Computed values

formula, symmetry, theory, result, experimental value
Cr2O8Pb, P-3m1, r2SCAN+rVV10, density 4.83 g/cm³; energy above competing phases 142 meV/atom; cohesive energy 4.50 eV/atom, -
LiMg3O5Sc, R3m, DFT-r2SCAN, density 3.41 g/cm³; energy above competing phases 99 meV/atom; cohesive energy 5.48 eV/atom, -
GaSe4SnTl, I222, DFT-r2SCAN, density 5.38 g/cm³; energy above competing phases 5 meV/atom; cohesive energy 3.19 eV/atom, "GaSe4SnTl (cubic, Pa-3): density 5.77 g/cm³ (X-ray density)"
B2Eu3O6, C2/m, DFT-r2SCAN, density 6.64 g/cm³; energy above competing phases 50 meV/atom; cohesive energy 6.26 eV/atom; states at Fermi level 0.16 per eV per atom, "B2Eu3O6 (rhombohedral, R-3c): density 6.31 g/cm³ (single crystal)"
Li2MgTl, F-43m, DFT-r2SCAN, density 5.14 g/cm³; cohesive energy 1.99 eV/atom; states at Fermi level 0.27 per eV per atom, -
HTa2, P42, DFT-r2SCAN, density 15.48 g/cm³; energy above competing phases 62 meV/atom; cohesive energy 6.21 eV/atom; states at Fermi level 0.72 per eV per atom, -
Cs3AuSn2, R3, DFT-r2SCAN, density 4.66 g/cm³; cohesive energy 2.30 eV/atom, -
NaFe(TeO3)(OH)2, Ima2, r2SCAN+U, density 3.89 g/cm³, -
AsV6, Cmmm, DFT-PBEsol, density 6.81 g/cm³; states at Fermi level 1.27 per eV per atom, -
Cu2InLa2, P4/mbm, DFT-r2SCAN, density 7.11 g/cm³; energy above competing phases 0 meV/atom; cohesive energy 3.98 eV/atom; states at Fermi level 0.69 per eV per atom, -
InNa2Pt2, P-3m1, DFT-r2SCAN, density 8.50 g/cm³; cohesive energy 3.55 eV/atom; states at Fermi level 0.33 per eV per atom, -
GaNbSc, P4/nmm, DFT-PBE, density 5.88 g/cm³; energy above competing phases -1 meV/atom; cohesive energy 5.00 eV/atom; states at Fermi level 0.53 per eV per atom, -
HNiYb2, Cmcm, DFT-r2SCAN, density 9.12 g/cm³; energy above competing phases 37 meV/atom; cohesive energy 3.13 eV/atom; states at Fermi level 1.17 per eV per atom, -
L12 MgPt3, -, DFT-PBE, density 16.28 g/cm³; energy above competing phases -58 meV/atom; cohesive energy 5.11 eV/atom; states at Fermi level 1.04 per eV per atom, -
Ba2BiNbO6, Fm-3m, DFT-r2SCAN, density 7.01 g/cm³; energy above competing phases 38 meV/atom; cohesive energy 5.66 eV/atom, -
CsH2K, P3m1, r2SCAN+rVV10, density 2.33 g/cm³; energy above competing phases 89 meV/atom; cohesive energy 1.81 eV/atom, -
K3O12W4, P4/mmm, DFT-PBEsol, density 7.38 g/cm³; states at Fermi level 0.18 per eV per atom, -
MnFeF6, I4/mmm, r2SCAN+U, density 3.24 g/cm³; energy above competing phases 38 meV/atom, -
MnO3Se, R-3, r2SCAN+U, density 4.17 g/cm³, -
Au5Rb4, C2/m, DFT-r2SCAN, density 7.38 g/cm³; energy above competing phases 32 meV/atom; cohesive energy 2.54 eV/atom; states at Fermi level 0.27 per eV per atom, -
AgCuF6K2, P21/c, DFT-r2SCAN, density 4.15 g/cm³; cohesive energy 3.62 eV/atom, -
spinel Cr2HgO4, -, DFT-PBEsol, density 7.60 g/cm³, density 7540 kg/m³ (cubic F)
RbLiHfF6, F-43m, r2SCAN+rVV10, density 4.69 g/cm³; energy above competing phases 57 meV/atom; cohesive energy 5.29 eV/atom, -
NiPd2O4, C2/m, PBE+U, density 6.59 g/cm³; states at Fermi level 0.33 per eV per atom, -